{"compound": "amorphous TiO2 film surface with an areal OH density of 4.1/nm²", "system": "3-hexyne adsorbed, slab cell with a surface area of 1.46 nm²", "method": "transition-state theory on r2SCAN+rVV10", "remark": "not checked against measurements; one patch of a glass that a learned potential made", "Arrhenius activation energy of molecular desorption (250 °C) [eV]": 0.83, "log10 of the prefactor of molecular desorption in s⁻¹ (250 °C)": 17.0, "log10 of the rate constant of molecular desorption in s⁻¹ (150 °C)": 7.1, "log10 of the rate constant of molecular desorption in s⁻¹ (250 °C)": 9.0, "log10 of the rate constant of molecular desorption in s⁻¹ (350 °C)": 10.3, "log10 of the rate constant of molecular desorption in s⁻¹ (450 °C)": 11.2}
{"compound": "V_O filled by one H in amorphous In-Zn-O, In:Zn = 1:2", "system": "defect charge -1, H bridging two Zn at 1.60 and 1.71 Å, H to nearest O 2.63 Å", "method": "DFT-r2SCAN", "remark": "a learned potential made the glass; this method's wavenumbers just missed their lab check", "highest harmonic wavenumber of H [cm-1]": 1732, "Bader charge of H [e]": -0.47}
{"compound": "amorphous In-Ga oxide (In:Ga = 1:5)", "system": "O atom (bonded to 3 In; 3.94 Å from the defect) at interstitial H (charge +1; as a hydroxyl; nearest metals Ga at 2.5 Å, Ga at 2.5 Å, Ga at 2.7 Å, Ga at 2.8 Å and Ga at 3.1 Å)", "method": "HSE06 on r2SCAN geometries", "remark": "such values missed their lab check; a learned potential made the glass", "quadrupole coupling C_Q of ¹⁷O [MHz]": 5.92}
{"compound": "bond-breaking step that turns adsorbed TiHNCl into adsorbed TiHN plus chlorine adatom on N/Ti-terminated TiN(100)", "method": "harmonic transition-state theory on optB88-vdW//rev-vdW-DF2", "remark": "the same calculation in rev-vdW-DF2 missed its lab check on barriers", "log10 of the forward rate constant in s⁻¹ (200 °C)": -1.4, "log10 of the forward rate constant in s⁻¹ (300 °C)": 1.1, "log10 of the forward rate constant in s⁻¹ (400 °C)": 2.8, "log10 of the backward rate constant in s⁻¹ (300 °C, per site at unit coverages)": 11.6}
{"compound": "bare Al(111)", "system": "surface Al atom (bonded to 9 Al, and to In of the adsorbate; 0.1 Å above the adsorbate-free surface's top heavy atom; one of 2 alike) beside reacted InMe3 (split into C2H6In (on Al) and CH3 (on Al)), coverage 0.91 per nm²", "method": "r2SCAN on r2SCAN+rVV10 geometries", "remark": "other products may be lower", "Bader charge of Al (ground state) [e]": 0.07, "Bader charge of Al (with the core hole, counting its charge) [e]": -1.29, "range of the initial-state Al 2p3/2 shifts over the like atoms (highest less lowest) [eV]": 0.09}
{"compound": "bond scission of adsorbed CCN that gives C2* and N* on rhodium (111)", "method": "RPBE//rev-vdW-DF2", "remark": "not checked against measurements", "reaction energy (each species adsorbed separately) [eV]": 0.66}
{"compound": "Co2Si2Y", "space_group": "I4/mmm", "system": "r²SCAN geometry", "method": "LAK", "ballistic conductance per area (across the (001) plane) [×10¹⁵ S/m²]": 0.592, "ballistic conductance per area (across the (100) plane) [×10¹⁵ S/m²]": 0.398, "ballistic conductance per area (across the (110) plane) [×10¹⁵ S/m²]": 0.381, "ballistic conductance per area (across the (101) plane) [×10¹⁵ S/m²]": 0.433, "ballistic conductance per area (across the (111) plane) [×10¹⁵ S/m²]": 0.407}
{"compound": "one Pd atom on free-standing monolayer h-BN with a single B vacancy, at 2% biaxial tension", "system": "at the transition state for passing through", "method": "r2SCAN+rVV10", "distance from the sheet's mid-plane [Å]": 0.00, "Bader charge of Pd [e]": 0.79, "Hirshfeld moment of Pd [μB]": 0.41, "net spin moment [μB]": 1, "shortest Pd-N distance [Å]": 1.87, "deformation energy of the sheet [eV]": 0.91}
{"compound": "gas-phase reaction HiPr-amd → CH3CH(CH3)NHC(CH3)N + CH3CHCH3", "system": "HiPr-amd: N,N'-diisopropylacetamidine", "method": "r2SCAN-D4//PBE0-D3(BJ)", "remark": "not checked against measurements", "reaction enthalpy at 298 K [kJ/mol]": 285.9}
{"compound": "aqueous GeF3-SnH3 + OH⁻ reaction (Ge–Sn cleavage, GeSn cluster model)", "system": "microsolvated by 3 extra waters, 1 mol/L etchant, associative route", "method": "ωB97M-V/C-PCM//B3LYP-D4", "remark": "this method missed its lab check", "Gibbs energy of the reactant complex relative to the separated reactants (25 °C) [kJ/mol]": 40.2, "Gibbs energy of the first intermediate relative to the separated reactants (adduct, 25 °C) [kJ/mol]": -72.4, "Gibbs energy of the second transition state relative to the separated reactants (Ge-O forms and Ge-Sn breaks, 25 °C) [kJ/mol]": 24.9, "Gibbs energy of the second intermediate relative to the separated reactants (with the bond broken and a new group on the center, 25 °C) [kJ/mol]": 11.8, "Gibbs energy of the third transition state relative to the separated reactants (H transfer, 25 °C) [kJ/mol]": 26.9, "Gibbs energy of the third intermediate relative to the separated reactants (with the bond broken and a new group on the center, 25 °C) [kJ/mol]": 23.3}
{"compound": "β-Ga2O3", "space_group": "C2/m", "system": "N on O's site, on the O site with 3 Ga neighbours at a mean 1.87 Å, net spin 1 μB at charge +2 and 0 μB at charge +1, in a metastable form at charge +2", "method": "DD-r2SCAN", "remark": "the host also self-traps holes; such values missed their lab check", "vertical photoionization energy (hole release from charge +2) [eV]": 2.24}
{"compound": "Si in place of one Ti atom 3.8 Å below the Si/Ti-terminated Ti5Si3(0001) surface", "method": "rev-vdW-DF2", "remark": "this method missed its lab check on pure metals", "substitution energy (Si taken from solid Si, Ti returned to solid Ti) [eV]": 1.60}
{"compound": "alpha-Al2O3", "space_group": "R-3c", "system": "Se on O's site, net spin 1 μB at charge +5 and 0 μB at charge +4", "method": "HISS", "remark": "it has rearranged away from the named sites; an unsure charge correction; such barriers missed their lab check, and real ones can be far lower", "classical capture barrier from the configuration-coordinate curves (hole capture at charge +4) [eV]": 0.01, "Marcus capture barrier (hole capture at charge +4) [eV]": 0.01}
{"compound": "gas-phase addition reaction of MoO2Cl2 with HCl giving MoO(OH)Cl3", "method": "PW6B95-D3(BJ)//ωB97X-D3(BJ)", "remark": "not checked against measurements", "reaction enthalpy at 298 K [kJ/mol]": 5.1}
{"compound": "NTa2", "space_group": "P-31m", "system": "Ru solute, chemical-potential range limited by precipitation of the pure elements or by vacancies forming spontaneously, without other compounds as competing phases", "method": "optB86b-vdW on r2SCAN geometries", "remark": "the same calculation in r2SCAN missed its lab check", "equilibrium activation energy of diffusion by Ta vacancies, from its most stable site (Ta-rich) [eV]": 5.42, "equilibrium activation energy of diffusion by Ta vacancies, from its most stable site (N-rich) [eV]": 3.87}
{"compound": "a vacancy of Mo beside an adatom of H in free-standing monolayer 2H-MoS2", "method": "r2SCAN+rVV10", "remark": "not checked against measurements", "formation energy when neutral (from H2 gas and bcc Mo) [eV]": 6.80}
{"compound": "gas-phase reaction Si(NHMe)(NMe2)3 → SiH(NMe2)3 + HN=CH2", "method": "CCSD(T)//PBE0-D3(BJ)", "remark": "not checked against measurements", "activation enthalpy at 298 K (one step) [kJ/mol]": 331.7}
{"compound": "amorphous In-Ga-Zn oxide (In:Ga:Zn = 1:1:4)", "system": "O atom (bonded to 2 In and 2 Zn; 3.02 Å from the defect) at interstitial H (charge -1; as a hydroxyl; nearest metals Zn at 2.4 Å, Zn at 2.4 Å, Ga at 3.1 Å, In at 3.4 Å and Ga at 3.4 Å)", "method": "DFT-r2SCAN", "remark": "such values missed their lab check; a learned potential made the glass; metals trap two of the electrons, and in HSE06 such forms are almost never as stable as charge +1", "quadrupole coupling C_Q of ¹⁷O [MHz]": -3.06, "field-gradient asymmetry η": 0.71}
{"compound": "the reaction Co(CH2CHCH2)(CO)3(g) + 2 SiH3N(CH3)2(g) → CoSi2(s) + CH3CHCH2(g) + 2 HN(CH3)2(g) + 3 CO(g) + 3/2 H2(g)", "method": "optB88-vdW//rev-vdW-DF2", "remark": "this method missed its lab check, putting depositions too far uphill", "electronic reaction energy [eV]": 1.10, "reaction free energy with each gas at 1 bar (200 °C) [eV]": -1.74, "reaction free energy with each gas at 1 bar (300 °C) [eV]": -2.32, "reaction free energy with each gas at 1 bar (400 °C) [eV]": -2.89}
{"compound": "gas-phase DEA channel GeCl(OH)2 + e⁻ → GeCl(OH)⁻ + OH", "method": "r2SCAN-D4//ωB97X-D3(BJ)", "remark": "not checked against measurements", "thermochemical threshold energy at 0 K [eV]": 1.34}
{"compound": "amorphous In2O3", "system": "O atom (bonded to 4 In at 2.11 to 2.36 Å), defect-free, quenched sample 2", "method": "r2SCAN with semicore states", "remark": "such values missed their lab check; a learned potential made the glass", "quadrupole coupling C_Q of ¹⁷O [MHz]": 3.90}
{"compound": "a-InGaZnO (In:Ga:Zn = 2:2:1)", "system": "O atom (bonded to 1 In and 2 Ga; 3.29 Å from the defect) at interstitial H (charge +1; as a hydroxyl; nearest metals In at 2.6 Å, Ga at 2.6 Å, In at 2.7 Å, Ga at 2.7 Å and Ga at 3.0 Å)", "method": "HSE06 on r2SCAN geometries", "remark": "such values missed their lab check; a learned potential made the glass", "quadrupole coupling C_Q of ¹⁷O [MHz]": 5.79}
{"compound": "hydrogen-terminated Si(110) surface", "system": "reaction Si2H6(g) + H* → Si2H5* + H2(g) (exchange with a surface group; the molecule's Si atom gives one of its own H atoms to the leaving group, and takes the surface's) at a surface Si atom, lateral cell area of 1.25 nm²", "method": "HSE06-D3(BJ)//r2SCAN+rVV10", "remark": "not checked against measurements", "activation barrier (from the adsorbed state) [eV]": 2.13, "transition-state energy (relative to the separated reactants) [eV]": 1.80, "reverse barrier (from the adsorbed products) [eV]": 2.26, "overall barrier (largest rise from any state to a later one, desorption included) [eV]": 2.13}
{"compound": "gas-phase reaction LiF → Li + F", "method": "PBE0-D3(BJ)", "Li-F distance to the leaving ligand in the reactant [Å]": 1.568, "total Wiberg-Mayer bond order to the leaving ligand": 0.18, "relaxed force constant of the bond that breaks [N/m]": 246, "Bader charge on the leaving ligand in the reactant [e]": -0.92, "electronic dissociation energy to unrelaxed fragments [kJ/mol]": 547}
{"compound": "BN", "space_group": "P63/mmc", "system": "layered hexagonal structure, in tension along [0001], other stresses relaxed", "method": "optB88-vdW", "remark": "the same calculation in r2SCAN+rVV10 missed its lab check", "ideal tensile strength (first peak of the true stress) [GPa]": 2.26}
{"compound": "Ru(C2H5)* → Ru* + C2H5* on the Ru(10-15) surface", "method": "RPBE//rev-vdW-DF2", "remark": "this method puts whole depositions too far uphill", "reaction energy (each species adsorbed separately) [eV]": 0.05}
{"compound": "Ge", "space_group": "Fd-3m", "system": "Sn_Ge at the (111) CTB, net charge 0 e", "method": "r2SCAN (VASP)", "Bader charge of Sn (on the site nearest the fault plane) [e]": 0.3, "shortest Sn-Ge distance (on the site nearest the fault plane) [Å]": 2.593, "displacement of Sn off its site (on the site nearest the fault plane) [Å]": 0.01, "Bader charge of Sn (far from the fault) [e]": 0.3, "shortest Sn-Ge distance (far from the fault) [Å]": 2.591, "displacement of Sn off its site (far from the fault) [Å]": 0.00}
{"compound": "the gas-phase reaction Al(C2H5)3 → AlH(C2H5)2 + C2H4", "method": "transition-state theory on CCSD(T)//PBE0-D3(BJ) with Lindemann falloff", "remark": "the same calculation in ωB97M-V missed its lab check on main-group rates", "log10 of the rate constant in s⁻¹ (300 °C, in 100 Pa of N2)": 0.8}
{"compound": "Ga-doped rutile TiO2 with 2 Ga replacing Ti and 1 O vacancy per 24 formula units", "system": "lowest arrangement found, stress-free, space group Amm2, the ideal rutile cell's axes a ≤ b", "method": "DFT (LDA)", "remark": "the same calculation in r2SCAN+rVV10 missed its lab check; the cell is polar, so this may be a frozen ferroelectric's response; undoped rutile TiO2 comes out much too soft", "soft-mode frequency along a [cm-1]": 108, "soft-mode frequency along b [cm-1]": 108, "soft-mode frequency along c [cm-1]": 77, "soft-mode share of the ionic permittivity along a": 0.15, "soft-mode share of the ionic permittivity along b": 0.15, "soft-mode share of the ionic permittivity along c": 0.45}
{"compound": "gaseous W(PF3)2⁻", "system": "doublet, anion of: bis(trifluorophosphine)tungsten", "method": "ωB97X-D3(BJ)", "W-P distance (center to ligand) [Å]": 2.163, "P-W-P angle [degrees]": 83}
{"compound": "isolated neutral Tl–Pb atom pair", "system": "zero of energy at infinitely separated atoms, lowest electronic state obtained", "method": "scalar-relativistic PBE0", "remark": "not checked against measurements", "interaction energy (1 Å apart) [eV]": 429.1, "interaction energy (1.1 Å apart) [eV]": 275.9}
{"compound": "Pca2₁ Hf0.5Zr0.5O2 with 6.25% Ba on cation sites, compensated by vacancies on 3.12% of O sites", "system": "fully relaxed, one Hf15Zr15Ba2O62 SQS, lowest unconstrained polarization switching pathway found for 32 f.u.", "method": "DFT (LDA)", "remark": "not checked against measurements; the path passes a structure below both polar states", "switching barrier [meV per formula unit]": 21.9}